Relaxed structures from a DFT study of P on Si's site next to Ti on Hf's site in HfSiO4 (I41/amd)

They can include metastable forms and reference structures, such as a clean host or a free molecule. Learned potentials proposed many of the starting structures, and made any amorphous part.

A periodic cell (Hf29O120PSi29Ti, charge -1, net moment 2 μB), relaxed in DD-r2SCAN (26.9% exact exchange):
180
Lattice="9.8282 3.2761 8.9057 3.2761 -9.8282 -8.9057 -3.2761 9.8282 -8.9057" pbc="T T T"
O -0.005 1.205 -15.91
Si 0.003 -0.002 -14.841
O 1.211 -3.255 -14.42
O 1.208 -0.005 -13.771
Hf 3.277 0.001 -13.356
Si 0.011 3.275 -13.357
O 3.283 -2.068 -12.937
O 3.279 2.067 -12.933
O 0.008 2.068 -12.288
O 0.017 4.484 -12.292
Si 3.275 -3.276 -11.87
Si 3.28 3.277 -11.871
O 2.071 -0.001 -11.451
O 4.488 0.002 -11.46
O -2.069 6.529 -11.451
O 2.066 -3.268 -10.804
O 4.484 -3.282 -10.803
O 2.074 3.273 -10.8
O 4.491 3.279 -10.802
Si 3.263 -6.554 -10.389
Si 3.281 0.001 -10.388
Hf -0.007 3.271 -10.385
Hf 6.55 3.276 -10.354
O 6.545 -1.208 -9.981
O -0.015 1.205 -9.961
O 6.552 1.206 -9.994
O 0.012 5.345 -9.974
O 3.249 -7.766 -9.328
O 3.246 -5.343 -9.326
O 3.294 -1.209 -9.325
O 3.295 1.212 -9.327
O 3.276 5.347 -9.331
Hf 3.276 -3.277 -8.905
Si 6.553 0.001 -8.914
Hf 3.269 3.279 -8.904
Si -0.001 6.551 -8.905
O 1.212 -3.268 -8.482
O 5.341 -3.284 -8.483
O 1.212 3.272 -8.481
O 5.35 3.278 -8.486
O 7.755 3.273 -8.491
O 5.274 -6.554 -7.859
O 1.25 0.002 -7.858
O 5.35 0.006 -7.843
O 7.758 0.01 -7.846
O 1.205 6.55 -7.836
O -1.207 6.555 -7.837
Hf 3.259 -6.554 -7.418
Si 6.552 -3.279 -7.419
Hf 3.278 0 -7.422
Si 0 3.276 -7.416
Si 6.554 3.276 -7.412
Hf 3.273 6.559 -7.427
O 3.271 -4.484 -7.002
O 3.282 -2.071 -7.003
O 3.278 2.071 -7.007
O 9.831 2.07 -7.009
O 3.273 4.482 -7.012
O 6.556 -2.065 -6.358
O 6.553 2.067 -6.353
O -0.005 4.487 -6.351
O 6.556 4.485 -6.353
O 6.541 -4.475 -6.337
O 0.015 2.081 -6.334
O 0.007 8.618 -6.35
Hf 6.565 -6.553 -5.947
Si 3.278 -3.278 -5.935
Hf 6.553 -0.001 -5.934
Si 3.274 3.279 -5.939
Hf -0.001 6.551 -5.934
Hf 6.549 6.553 -5.932
O 4.492 -6.556 -5.522
O 2.071 0 -5.533
O 4.483 -0.002 -5.517
O 8.619 0.017 -5.517
O 2.064 6.533 -5.515
O 4.484 6.536 -5.518
O 8.624 6.552 -5.515
O 2.074 -3.287 -4.865
O 4.485 -3.271 -4.867
O 8.628 -3.274 -4.862
O 2.071 3.286 -4.866
O 4.484 3.277 -4.881
O 8.622 3.274 -4.876
O 2.076 9.828 -4.862
Hf 6.554 -3.275 -4.452
Si 3.268 -0.003 -4.455
Si 9.829 0.015 -4.453
Si 3.275 6.54 -4.455
Hf 0.002 3.271 -4.449
Hf 6.552 3.276 -4.448
O 6.554 -5.34 -4.026
O 6.556 -1.209 -4.045
O 0.055 1.218 -4.014
O 6.549 1.201 -4.037
O -0.009 5.345 -4.031
O 6.554 5.351 -4.037
O 6.548 7.76 -4.044
O 9.795 -5.384 -3.411
O 3.261 -1.21 -3.388
O 9.835 -1.199 -3.39
O 3.266 1.205 -3.387
O 9.829 1.213 -3.376
O 3.276 5.341 -3.379
O 3.268 7.753 -3.39
Hf 3.276 -3.278 -2.966
Hf 9.825 -3.241 -2.987
Si 0.011 -0.002 -2.966
Si 6.551 -0.007 -2.965
Hf 3.277 3.272 -2.963
Hf 9.819 3.28 -2.953
Si 6.552 6.559 -2.964
Hf 3.276 9.795 -2.986
O 5.348 -3.265 -2.552
O 11.887 -3.286 -2.555
O 5.337 3.275 -2.589
O 7.755 3.277 -2.588
O 7.763 -3.269 -2.549
O 1.2 3.288 -2.544
O 5.341 9.827 -2.548
O 1.202 0 -1.876
O 5.332 -0.028 -1.916
O 7.77 -0.028 -1.915
O 5.334 6.579 -1.915
O 7.771 6.581 -1.915
Si 6.553 -3.261 -1.48
Hf 3.283 0.002 -1.48
Hf 9.819 0.016 -1.474
Si 6.545 3.276 -1.509
Hf 3.284 6.538 -1.477
Si 6.55 9.812 -1.478
O 9.825 -4.483 -1.088
O 3.267 -2.071 -1.068
O 9.834 -2.069 -1.077
O 3.263 2.069 -1.067
O 9.811 2.078 -1.054
O 3.267 4.476 -1.064
O 6.549 2.016 -0.536
O 6.548 4.536 -0.537
O 6.552 -2.062 -0.407
O 6.547 8.614 -0.405
O 6.55 11.033 -0.423
Si 9.822 -3.277 -0.01
Hf 0.008 -0.004 0.001
Hf 6.556 0.047 0.024
Si 3.242 3.272 0.018
Si 9.813 3.28 0.038
Hf 6.557 6.505 0.024
O 2.066 0.003 0.43
O 4.475 -0.008 0.413
O 8.635 -0.015 0.411
O 4.473 6.558 0.412
O 8.635 6.569 0.411
O 8.617 -3.286 1.059
O 11.023 -3.283 1.064
O 4.372 3.272 1.138
O 8.683 3.278 1.164
Ti 6.479 3.276 1.344
Si 3.28 0.001 1.491
Si 9.83 0.001 1.489
Hf 6.552 9.822 1.479
O 6.554 -1.245 1.932
O 6.574 1.165 1.875
O 6.571 5.387 1.874
O 6.552 7.798 1.932
O 9.826 -1.214 2.549
O 3.266 1.198 2.57
O 9.844 1.195 2.572
Si 6.558 0.003 2.956
Hf 9.822 3.276 2.961
Si 6.556 6.549 2.955
O 5.399 3.277 3.53
O 7.834 3.275 3.692
O 7.754 6.548 4.05
O 7.755 0.002 4.052
Hf 9.832 0.002 4.457
P 6.568 3.276 4.483
O 9.885 2.054 4.893
O 6.519 2.108 5.495
O 8.607 3.272 6.987

A periodic cell (Hf29O120PSi29Ti, charge +1), relaxed in r2SCAN:
180
Lattice="9.8719 3.2906 8.956 3.2906 -9.8719 -8.956 -3.2906 9.8719 -8.956" pbc="T T T"
O 0.005 1.207 -16.004
O 1.21 -3.305 -14.513
O 1.215 -0.003 -13.85
Hf 3.285 -0.003 -13.433
Si 0 3.288 -13.432
O 3.291 -2.076 -13.015
O 3.284 2.078 -13.011
O 0.005 2.074 -12.354
O 0 4.503 -12.357
Si 3.29 -3.291 -11.938
Si 3.291 3.291 -11.931
O 2.069 0 -11.52
O 4.504 0.004 -11.525
O -2.081 6.576 -11.522
O 2.074 -3.292 -10.862
O 4.506 -3.29 -10.862
O 2.081 3.292 -10.852
O 4.521 3.292 -10.872
Si 3.295 -6.585 -10.447
Si 3.285 0.003 -10.447
Hf -0.003 3.29 -10.443
Hf 6.581 3.29 -10.407
O 6.578 1.212 -10.064
O 6.578 -1.217 -10.04
O -0.039 1.215 -10.016
O -0.002 5.365 -10.029
O 3.301 -7.8 -9.369
O 3.302 -5.372 -9.368
O 3.278 -1.21 -9.368
O 3.279 1.218 -9.37
O 3.296 5.374 -9.369
Hf 3.29 -3.291 -8.952
Si 6.574 0.002 -8.967
Si -0.001 6.581 -8.953
Hf 3.281 3.299 -8.947
Hf -3.282 9.863 -8.947
O 1.211 -3.287 -8.536
O 5.369 -3.295 -8.536
O 1.208 3.289 -8.533
O 5.371 3.291 -8.54
O 7.79 3.29 -8.54
O 5.425 -6.584 -7.861
O 1.155 0.003 -7.861
O 5.358 0.01 -7.891
O 7.788 0.001 -7.888
O -1.217 6.574 -7.877
O 1.216 6.588 -7.877
Hf 3.304 -6.585 -7.471
Si 6.583 -3.298 -7.459
Hf 3.276 0.004 -7.471
Si -0.007 3.286 -7.458
Si 6.581 3.29 -7.455
Hf 3.293 6.604 -7.461
O 3.295 -4.508 -7.046
O 3.285 -2.074 -7.046
O 3.284 2.084 -7.048
O 9.869 2.064 -7.046
O 3.292 4.517 -7.046
O 6.593 -4.515 -6.382
O 6.579 -2.081 -6.385
O -0.015 2.068 -6.381
O 6.58 2.074 -6.386
O -0.002 4.5 -6.381
O 6.581 4.507 -6.386
O 0.001 8.662 -6.381
Si 3.29 -3.291 -5.97
Hf 6.574 -0.002 -5.975
Si 3.289 3.299 -5.97
Si 9.872 3.282 -5.97
Hf -0.001 6.581 -5.971
Hf 6.587 6.583 -5.975
Hf 6.567 -6.582 -5.945
Hf 0.013 0 -5.945
O 4.51 -6.585 -5.555
O 2.07 0.003 -5.555
O 4.496 0.003 -5.561
O 8.655 -0.015 -5.561
O 2.079 6.595 -5.557
O 4.506 6.596 -5.561
O 8.665 6.578 -5.561
O 2.075 -3.288 -4.894
O 4.505 -3.294 -4.894
O 8.66 -3.329 -4.899
O 2.074 3.293 -4.894
O 4.503 3.294 -4.892
O 8.658 3.287 -4.892
O 2.079 9.908 -4.898
Hf 6.577 -3.288 -4.476
Si 3.289 0.002 -4.476
Si 9.868 0 -4.482
Hf 0.004 3.293 -4.477
Hf 6.581 3.29 -4.479
Si 3.293 6.58 -4.482
O 6.576 -5.369 -4.056
O 6.582 -1.214 -4.059
O 0.005 1.212 -4.055
O 6.58 1.214 -4.065
O -0.002 5.366 -4.059
O 6.581 5.367 -4.065
O 6.579 7.795 -4.059
O 9.872 -5.41 -3.476
O 3.289 -1.213 -3.401
O 9.867 -1.217 -3.405
O 3.284 1.216 -3.398
O 9.872 1.211 -3.4
O 3.29 5.37 -3.4
O 3.294 7.798 -3.405
Hf 3.29 -3.291 -2.982
Hf 9.873 -3.256 -3.003
Si 6.581 0.003 -2.986
Hf 3.292 3.29 -2.98
Hf 9.869 3.291 -2.98
Si 6.58 6.578 -2.986
Hf 3.288 9.837 -3.003
O 5.37 -3.286 -2.566
O 7.802 -3.29 -2.571
O 11.948 -3.295 -2.569
O 1.22 3.29 -2.564
O 5.369 3.29 -2.565
O 7.793 3.291 -2.565
O 5.359 9.871 -2.571
O 1.208 -0.002 -1.896
O 5.37 0.012 -1.904
O 7.794 0.012 -1.906
O 5.367 6.569 -1.906
O 7.791 6.569 -1.904
Si 6.586 -3.285 -1.491
Hf 3.292 0 -1.487
Hf 9.871 0.01 -1.483
Si 6.581 3.29 -1.494
Hf 3.29 6.571 -1.483
Si 6.575 9.866 -1.491
O 9.874 -4.503 -1.108
O 3.291 -2.075 -1.073
O 9.874 -2.074 -1.084
O 3.328 2.076 -1.06
O 9.834 2.08 -1.06
O 3.327 4.501 -1.06
O 6.587 -2.068 -0.413
O 6.582 2.101 -0.386
O 6.579 4.479 -0.386
O 6.574 8.649 -0.413
O 6.574 11.079 -0.413
Si 9.877 -3.293 -0.011
Hf 6.581 0.01 -0.001
Si 3.355 3.287 0.02
Si 9.806 3.294 0.02
Hf 6.58 6.571 -0.001
O 2.081 0.001 0.423
O 4.511 0.009 0.423
O 8.654 0.011 0.422
O 4.508 6.57 0.422
O 8.65 6.572 0.423
O 8.664 -3.292 1.068
O 11.094 -3.301 1.065
O 4.595 3.29 1.102
O 8.566 3.291 1.102
Ti 6.581 3.29 1.382
Si 3.296 0.005 1.498
Si 9.869 0.007 1.497
Hf 6.577 9.849 1.495
O 6.583 -1.143 1.9
O 6.581 1.331 1.915
O 6.581 5.25 1.916
O 6.578 7.724 1.9
O 9.873 -1.21 2.571
O 3.305 1.222 2.575
O 9.859 1.224 2.574
Si 6.581 0.08 2.973
Si 6.58 6.501 2.973
O 5.399 3.29 3.5
O 7.763 3.29 3.5
O 7.792 0.038 4.057
O 7.791 6.545 4.058
Hf 9.875 -0.003 4.48
P 6.581 3.29 4.472
O 9.876 2.078 4.901
O 6.58 2.119 5.481
Si 9.87 3.29 5.981
O 8.64 3.289 7.04

A periodic cell (Hf29O120PSi29Ti, net moment 1 μB), relaxed in r2SCAN:
180
Lattice="9.8719 3.2906 8.956 3.2906 -9.8719 -8.956 -3.2906 9.8719 -8.956" pbc="T T T"
O -0.003 1.21 -16.002
O 1.214 -3.287 -14.507
O 1.212 -0.004 -13.848
Hf 3.287 0 -13.433
Si 0.003 3.29 -13.433
O 3.294 -2.076 -13.013
O 3.289 2.077 -13.014
O 0.006 2.076 -12.356
O 0.004 4.505 -12.358
Si 3.29 -3.291 -11.937
Si 3.293 3.292 -11.94
O 2.077 0.001 -11.521
O 4.51 0.006 -11.526
O -2.08 6.573 -11.523
O 2.074 -3.288 -10.862
O 4.506 -3.294 -10.862
O 2.084 3.291 -10.857
O 4.523 3.293 -10.876
Si 3.287 -6.585 -10.448
Si 3.293 0.003 -10.448
Hf -0.004 3.288 -10.444
Hf 6.581 3.29 -10.414
O 6.581 1.215 -10.065
O 6.577 -1.215 -10.041
O -0.011 1.214 -10.021
O 0.004 5.367 -10.031
O 3.283 -7.802 -9.374
O 3.285 -5.369 -9.373
O 3.296 -1.212 -9.373
O 3.297 1.22 -9.374
O 3.294 5.37 -9.375
Hf 3.29 -3.291 -8.955
Si 6.58 0.004 -8.969
Hf 3.283 3.296 -8.952
Si -0.001 6.581 -8.955
Hf -3.284 9.866 -8.952
O 1.216 -3.287 -8.534
O 5.364 -3.294 -8.534
O 1.217 3.289 -8.533
O 5.372 3.292 -8.541
O 7.789 3.289 -8.541
O 5.361 -6.584 -7.879
O 1.219 0.003 -7.879
O 5.367 0.011 -7.89
O 7.793 0.009 -7.89
O -1.215 6.58 -7.878
O 1.214 6.582 -7.878
Hf 3.291 -6.584 -7.466
Si 6.58 -3.291 -7.458
Hf 3.29 0.002 -7.466
Si -0.001 3.29 -7.458
Si 6.581 3.29 -7.454
Hf 3.291 6.593 -7.466
O 3.289 -4.506 -7.045
O 3.291 -2.075 -7.045
O 3.292 2.08 -7.046
O 9.869 2.073 -7.047
O 3.293 4.508 -7.047
O 6.577 -4.5 -6.375
O 6.58 -2.072 -6.386
O 0.003 2.08 -6.376
O 6.58 2.075 -6.385
O -0.001 4.506 -6.383
O 6.582 4.506 -6.385
O 0 8.656 -6.383
Hf 6.575 -6.581 -5.975
Si 3.29 -3.291 -5.969
Hf 0.005 -0.001 -5.975
Hf 6.579 0.001 -5.97
Si 3.291 3.295 -5.968
Si 9.87 3.286 -5.968
Hf -0.001 6.581 -5.968
Hf 6.583 6.58 -5.97
O 4.509 -6.583 -5.556
O 2.071 0.001 -5.556
O 4.501 0.001 -5.555
O 8.654 0.003 -5.555
O 2.076 6.577 -5.551
O 4.507 6.578 -5.555
O 8.661 6.58 -5.555
O 2.076 -3.293 -4.892
O 4.504 -3.289 -4.892
O 8.661 -3.294 -4.888
O 2.077 3.294 -4.892
O 4.506 3.292 -4.893
O 8.656 3.289 -4.893
O 2.08 9.875 -4.889
Hf 6.579 -3.287 -4.475
Si 3.286 0 -4.477
Si 9.869 0.011 -4.48
Hf 0.003 3.29 -4.477
Hf 6.581 3.29 -4.469
Si 3.292 6.57 -4.48
O 6.579 -5.364 -4.058
O 6.582 -1.212 -4.057
O 0.001 1.213 -4.058
O 6.579 1.214 -4.061
O -0.004 5.366 -4.057
O 6.582 5.367 -4.061
O 6.579 7.793 -4.057
O 9.872 -5.408 -3.476
O 3.285 -1.214 -3.402
O 9.869 -1.207 -3.402
O 3.284 1.214 -3.4
O 9.871 1.218 -3.397
O 3.291 5.363 -3.397
O 3.292 7.788 -3.402
Hf 3.29 -3.291 -2.982
Hf 9.871 -3.25 -3.006
Si 6.58 0.003 -2.978
Hf 3.293 3.287 -2.974
Hf 9.868 3.294 -2.974
Si 6.581 6.578 -2.978
Hf 3.29 9.831 -3.006
O 5.37 -3.283 -2.567
O 7.801 -3.29 -2.568
O 11.942 -3.297 -2.57
O 1.213 3.289 -2.565
O 5.368 3.289 -2.569
O 7.794 3.292 -2.569
O 5.36 9.87 -2.568
O 1.205 -0.001 -1.901
O 5.363 0.005 -1.907
O 7.798 0.006 -1.906
O 5.364 6.574 -1.906
O 7.798 6.575 -1.907
Si 6.584 -3.279 -1.489
Hf 3.293 0.002 -1.488
Hf 9.866 0.014 -1.481
Si 6.581 3.29 -1.487
Hf 3.295 6.567 -1.481
Si 6.577 9.86 -1.489
O 9.871 -4.506 -1.109
O 3.285 -2.076 -1.075
O 9.875 -2.076 -1.085
O 3.301 2.076 -1.065
O 9.86 2.083 -1.064
O 3.301 4.498 -1.064
O 6.584 -2.067 -0.411
O 6.581 2.079 -0.418
O 6.58 4.501 -0.418
O 6.577 8.648 -0.411
O 6.577 11.082 -0.419
Si 9.872 -3.296 -0.013
Hf 6.58 0.032 0.025
Si 3.314 3.286 0.025
Si 9.848 3.295 0.025
Hf 6.582 6.549 0.025
O 2.073 0.001 0.423
O 4.499 -0.007 0.418
O 8.663 -0.006 0.419
O 4.498 6.586 0.419
O 8.663 6.588 0.418
O 8.659 -3.301 1.066
O 11.085 -3.302 1.066
O 4.495 3.289 1.129
O 8.666 3.292 1.129
Ti 6.581 3.29 1.406
Si 3.29 0 1.498
Si 9.873 0 1.498
Hf 6.58 9.859 1.49
O 6.583 -1.21 1.918
O 6.581 1.231 1.907
O 6.581 5.35 1.907
O 6.579 7.791 1.918
O 9.872 -1.219 2.57
O 3.286 1.211 2.58
O 9.875 1.209 2.58
Si 6.581 0.027 2.975
Si 6.58 6.554 2.975
O 5.394 3.292 3.509
O 7.767 3.289 3.509
O 7.791 0.003 4.068
O 7.791 6.578 4.068
Hf 9.873 -0.004 4.481
P 6.581 3.29 4.469
O 9.873 2.073 4.898
O 6.58 2.117 5.481
Si 9.868 3.288 5.972
O 8.639 3.288 7.036

A periodic cell (Hf29O120PSi29Ti, charge -1, net moment 2 μB), relaxed in r2SCAN:
180
Lattice="9.8719 3.2906 8.956 3.2906 -9.8719 -8.956 -3.2906 9.8719 -8.956" pbc="T T T"
O -0.005 1.211 -16.002
Si 0.003 -0.004 -14.925
O 1.218 -3.272 -14.504
O 1.215 -0.005 -13.847
Hf 3.292 0.001 -13.431
Si 0.011 3.289 -13.433
O 3.297 -2.076 -13.012
O 3.294 2.074 -13.007
O 0.008 2.075 -12.356
O 0.017 4.506 -12.36
Si 3.29 -3.291 -11.937
Si 3.295 3.292 -11.938
O 2.077 -0.001 -11.517
O 4.51 0.002 -11.526
O -2.076 6.558 -11.518
O 2.073 -3.283 -10.863
O 4.506 -3.296 -10.863
O 2.081 3.288 -10.859
O 4.513 3.294 -10.861
Si 3.278 -6.583 -10.448
Si 3.295 0.001 -10.447
Hf -0.007 3.286 -10.444
Hf 6.579 3.291 -10.414
O 6.581 1.213 -10.052
O 6.574 -1.215 -10.04
O -0.017 1.212 -10.019
O 0.012 5.367 -10.032
O 3.265 -7.803 -9.378
O 3.262 -5.365 -9.376
O 3.307 -1.216 -9.375
O 3.308 1.22 -9.377
O 3.29 5.369 -9.381
Hf 3.29 -3.292 -8.955
Si 6.581 0.001 -8.965
Hf 3.283 3.295 -8.954
Si -0.001 6.58 -8.956
Hf -3.283 9.867 -8.954
O 1.22 -3.283 -8.532
O 5.362 -3.299 -8.533
O 1.219 3.287 -8.531
O 5.371 3.293 -8.536
O 7.792 3.288 -8.54
O 5.3 -6.584 -7.899
O 1.253 0.002 -7.899
O 5.371 0.006 -7.886
O 7.794 0.009 -7.888
O -1.214 6.583 -7.879
O 1.212 6.58 -7.879
Hf 3.276 -6.584 -7.46
Si 6.581 -3.294 -7.461
Hf 3.291 0.001 -7.464
Si 0 3.291 -7.458
Si 6.583 3.291 -7.455
Hf 3.288 6.591 -7.469
O 9.874 2.076 -7.05
O 3.288 4.506 -7.052
O 3.285 -4.506 -7.044
O 3.296 -2.078 -7.044
O 3.292 2.079 -7.048
O 6.57 -4.497 -6.371
O 6.585 -2.072 -6.392
O 0.016 2.088 -6.368
O 6.582 2.074 -6.387
O -0.005 4.509 -6.385
O 6.585 4.507 -6.387
O 0.007 8.654 -6.384
Hf 6.593 -6.582 -5.982
Si 3.292 -3.292 -5.969
Hf 6.581 -0.001 -5.968
Si 3.289 3.294 -5.972
Hf -0.001 6.58 -5.968
Hf 6.579 6.582 -5.966
O 4.515 -6.585 -5.556
O 2.078 0 -5.567
O 8.655 0.015 -5.55
O 4.507 6.568 -5.551
O 4.505 -0.001 -5.55
O 2.072 6.565 -5.548
O 8.661 6.58 -5.548
O 2.081 -3.302 -4.89
O 4.507 -3.286 -4.893
O 8.664 -3.292 -4.889
O 2.079 3.301 -4.891
O 4.506 3.292 -4.905
O 8.658 3.288 -4.9
O 2.083 9.874 -4.889
Hf 6.583 -3.29 -4.477
Si 3.283 -0.002 -4.48
Si 9.872 0.013 -4.479
Hf 0.002 3.285 -4.474
Hf 6.581 3.29 -4.474
Si 3.29 6.57 -4.48
O 6.583 -5.362 -4.051
O 6.585 -1.216 -4.069
O 6.579 1.209 -4.062
O -0.009 5.366 -4.056
O 6.583 5.372 -4.062
O 6.577 7.797 -4.068
O 0.054 1.225 -4.038
O 9.84 -5.405 -3.428
O 3.276 -1.218 -3.405
O 9.879 -1.208 -3.408
O 3.281 1.212 -3.404
O 9.872 1.22 -3.394
O 3.291 5.364 -3.397
O 3.284 7.79 -3.407
Hf 3.29 -3.292 -2.983
Hf 9.869 -3.257 -3.005
Si 0.011 -0.002 -2.983
Si 6.581 -0.006 -2.982
Hf 3.291 3.287 -2.979
Hf 9.863 3.294 -2.97
Si 6.582 6.587 -2.981
Hf 3.29 9.839 -3.004
O 5.369 -3.279 -2.568
O 7.799 -3.283 -2.566
O 11.938 -3.3 -2.572
O 1.208 3.303 -2.56
O 5.359 3.289 -2.6
O 7.792 3.291 -2.602
O 5.362 9.87 -2.565
O 1.209 0 -1.885
O 5.355 -0.023 -1.924
O 7.806 -0.025 -1.924
O 5.356 6.603 -1.923
O 7.808 6.608 -1.924
Si 6.582 -3.275 -1.488
Hf 3.297 0.002 -1.489
Hf 9.863 0.015 -1.482
Si 6.576 3.291 -1.515
Hf 3.299 6.567 -1.485
Si 6.579 9.855 -1.487
O 9.869 -4.504 -1.096
O 3.282 -2.078 -1.076
O 9.878 -2.076 -1.084
O 3.28 2.077 -1.074
O 9.853 2.085 -1.061
O 3.284 4.498 -1.071
O 6.583 2.03 -0.524
O 6.583 4.551 -0.524
O 6.581 -2.068 -0.408
O 6.576 8.649 -0.406
O 6.579 11.084 -0.423
Si 9.866 -3.292 -0.01
Hf 6.583 0.047 0.024
Si 3.261 3.286 0.02
Si 9.852 3.295 0.039
Hf 6.585 6.534 0.024
O 2.072 0.003 0.43
O 4.495 -0.007 0.413
O 8.671 -0.013 0.411
O 4.494 6.586 0.412
O 8.671 6.596 0.412
O 8.654 -3.3 1.067
O 11.075 -3.298 1.072
O 4.401 3.287 1.146
O 8.711 3.293 1.172
Ti 6.509 3.291 1.341
Si 3.293 0 1.499
Si 9.874 0.001 1.498
Hf 6.581 9.862 1.488
O 6.583 -1.245 1.938
O 6.598 1.185 1.883
O 6.595 5.397 1.882
O 6.582 7.827 1.939
O 9.87 -1.221 2.566
O 3.281 1.205 2.587
O 9.888 1.202 2.588
Si 6.586 0.011 2.971
Hf 9.866 3.29 2.977
Si 6.585 6.57 2.97
O 5.423 3.291 3.541
O 7.867 3.289 3.7
O 7.791 0.007 4.074
O 7.79 6.572 4.072
Hf 9.875 0.002 4.482
P 6.597 3.291 4.505
O 9.928 2.061 4.919
O 6.549 2.115 5.528
O 8.643 3.286 7.029
